[DD-PBE0 on HSE06 geometries] AlN (aluminum nitride), Sr substitutional on Al, charge +1, spin 1, about Cs symmetry, nucleus: Al with 4 N at 1.87 to 1.90 Å, 4.51 Å from the atom with the most spin, mean of 2 alike (remark: the isotropic part lacks core polarization): ²⁷Al isotropic hyperfine coupling constant = 1.93 MHz, ²⁷Al dipolar hyperfine coupling b (A∥ = a_iso + 2b) = 0.81 MHz
[PBEsol on HSE06 geometries] α-quartz SiO2 in P3221, Al on Si's site next to Hf on Si's site, charge 0, spin 1/2, about C1 symmetry, nucleus: Al with 4 O at 1.68 to 1.79 Å, part of the defect, 1.79 Å from the atom with the most spin (remark: HSE06, which gave the structure, may spread the hole too far; the isotropic part lacks core polarization): ²⁷Al isotropic hyperfine coupling constant = -24.7 MHz, ²⁷Al dipolar hyperfine coupling b (A∥ = a_iso + 2b) = 0.55 MHz
[HSE] monoclinic ZrO2 in P21/c, No. 14, complex formed by an Al substitutional on Zr and a Ta substitutional on Zr, charge -1, spin 1/2, about C1 symmetry, nucleus: Al with 6 O at 1.86 to 2.12 Å, part of the defect, 3.77 Å from the atom with the most spin (remark: the isotropic part lacks core polarization): ²⁷Al isotropic hyperfine coupling constant = 2.92 MHz, ²⁷Al dipolar hyperfine coupling b (A∥ = a_iso + 2b) = 0.42 MHz
[PBEsol on HSE06 geometries] corundum (Al2O3), complex formed by a Mg substitutional on Al and a N substitutional on O, charge 0, spin 1, about C1 symmetry, nucleus: Al with 5 O at 1.84 to 1.97 Å and 1 N at 1.91 Å, 1.91 Å from the atom with the most spin (remark: the isotropic part lacks core polarization): ²⁷Al isotropic hyperfine coupling constant = -19.1 MHz, ²⁷Al dipolar hyperfine coupling b (A∥ = a_iso + 2b) = 1.19 MHz